Simulation summary

## CsAuTe3 (space group C2/c)
r²SCAN results
density: 5.947 g/cm^3
mean nearest-neighbor separation: 2.859 angstrom
unit cell dimension a: 7.293 angstrom
b-axis lattice constant: 13.36 angstrom
lattice parameter c: 8.375 angstrom
conventional-cell β: 102.8 °

## TaNbWMo (space group I4/mmm)
r²SCAN results
density: 13.75 g/cm^3
mean nearest-neighbor separation: 2.785 angstrom
unit cell dimension a: 4.555 angstrom
lattice parameter c: 12.89 angstrom
mean Ta–neighbor distance (8 nearest neighbors): 2.790 angstrom
mean Nb–neighbor distance (8 nearest neighbors): 2.790 angstrom
measured: TaNbWMo (bcc, Im-3m): density 13.7 g/cm³

## monoclinic Cd3Zn2MgSe3Te3 (space group Cm, #8)
r²SCAN results
density: 5.234 g/cm^3
mean nearest-neighbor separation: 2.621 angstrom
unit cell dimension a: 7.529 angstrom
b-axis lattice constant: 13.05 angstrom
lattice parameter c: 7.610 angstrom
conventional-cell β: 109.2 °

## orthorhombic ordered Sc0.5In0.5N (space group Pmma, #51)
GGA-PBEsol results
density: 5.630 g/cm^3
mean nearest-neighbor separation: 2.124 angstrom
unit cell dimension a: 4.612 angstrom
b-axis lattice constant: 3.722 angstrom
lattice parameter c: 6.453 angstrom
average of the 4 shortest interatomic distances from the In site: 2.212 angstrom

## monoclinic ordered Cs0.25Rb0.25K0.5I (space group P2/m, #10)
r²SCAN results
density: 3.367 g/cm^3
mean nearest-neighbor separation: 3.611 angstrom
unit cell dimension a: 8.984 angstrom
b-axis lattice constant: 5.178 angstrom
lattice parameter c: 9.034 angstrom
conventional-cell β: 109.3 °

## rhombohedral MoSn2SiO6 (space group R3, #146)
r2SCAN+rVV10 results
density: 5.170 g/cm^3
mean nearest-neighbor separation: 1.884 angstrom
unit cell dimension a: 5.005 angstrom
average of the 6 shortest interatomic distances from the Mo site: 2.012 angstrom

## VW (space group Fd-3m)
r²SCAN results
density: 13.37 g/cm^3
mean nearest-neighbor separation: 2.665 angstrom
unit cell dimension a: 6.156 angstrom
minimum pair distance r_min around W sites: 2.665 angstrom

## TaS (space group R-3m)
r²SCAN results
density: 11.32 g/cm^3
mean nearest-neighbor separation: 2.595 angstrom
unit cell dimension a: 3.099 angstrom
lattice parameter c: 11.28 angstrom
average of the 6 shortest interatomic distances from the S site: 2.595 angstrom
measured: TaS (phase not stated): density 9.2 g/cm³